tetragonal Hf2NbIn in No. 123
functional: vdW-DF-cx
enthalpy of formation: -0.16 eV per atom

tetragonal BaLuO2Cl in No. 99
functional: DFT (PBEsol)
enthalpy of formation: -3.03 eV per atom

Mg4ZnS4Te in I-4
functional: OFR2
remark: doubtful: it includes the strain energy of another functional's geometry
enthalpy of formation: -1.24 eV per atom

rhombohedral Ca2LaTaO6 in No. 148
functional: DFT (r2SCAN)
enthalpy of formation: -3.36 eV per atom

rhombohedral In2Ga3P2Sb3 in No. 160
functional: r2SCAN+D3(BJ)
remark: doubtful: it includes the strain energy of another functional's geometry
enthalpy of formation: -0.22 eV per atom

SrTeF6 in C2/m
functional: hybrid DFT (HSE06)
enthalpy of formation: -2.80 eV per atom

Mg2YAg in F-43m
functional: DFT (PBEsol)
enthalpy of formation: -0.20 eV per atom

triclinic MgCdSn2P2As2 in No. 1
functional: hybrid DFT (HSE06)
enthalpy of formation: -0.29 eV per atom